Simulation summary

Hf3ZrN (space group Pm-3m) by r2SCAN => ε2^inter(3 eV) 17, ε2^inter(5 eV) 6.9
La2LuSe3 (space group P-3m1) by r²SCAN+rVV10 => ε2^inter(0.5 eV) 32, ε2^inter(0.75 eV) 9.3, ε2^inter(1 eV) 4.2, ε2^inter(1.25 eV) 2.6, ε2^inter(1.5 eV) 2.6, ε2^inter(2 eV) 2.6
Zr5P2Se4 (space group R-3m) by r²SCAN+rVV10 => ε2^inter(3 eV) 9.0, ε2^inter(5 eV) 8.5
LaZn10Al2 (space group Fmmm) by r2SCAN => ε2^inter(3 eV) 15, ε2^inter(5 eV) 5.1
RhPd2Pt (space group P4/mmm) by r2SCAN => ε2^inter(3 eV) 12, ε2^inter(5 eV) 4.5
Hf2TaAlB8 (space group P6/mmm) by r2SCAN => ε2^inter(3 eV) 15, ε2^inter(5 eV) 9.2
rocksalt thulium antimonide by r²SCAN+rVV10 => ε2^inter(0.5 eV) 4.8, ε2^inter(0.75 eV) 0.72, ε2^inter(1 eV) 4.8, ε2^inter(1.25 eV) 15, ε2^inter(1.5 eV) 14, ε2^inter(2 eV) 12
Ca2Pt2AsP (space group Pmc21) by r2SCAN => ε2^inter(0.5 eV) 0.98, ε2^inter(0.75 eV) 0.79, ε2^inter(1 eV) 3.4, ε2^inter(1.25 eV) 6.2, ε2^inter(1.5 eV) 16, ε2^inter(2 eV) 20